Li2ThGeSeS3 (Pm, no. 6) by DFT-HSE06 -> average distance d_avg from Se to the 6 nearest atoms 2.867 Å, average distance d_avg from S to the 6 nearest atoms 2.822 Å
Cd4ZnS5 (I-4m2, no. 119) by PBE0 -> computed Eg 2.94 eV
Cs4Sn4Br5Cl7 (Pm, no. 6) by Hartree-Fock -> volume per atom 41.8 Å^3/atom
RhCo2Al3 (P4/mmm, no. 123) by PET-OMat-S (machine-learned potential) -> volume per atom 12.3 Å^3/atom